First-principles data

- Ta-Ti-Cr-Pt compound Ta₃TiCr₂Pt₂ (No. 107): DFT-HSE06 computed energy band gap 0.00 eV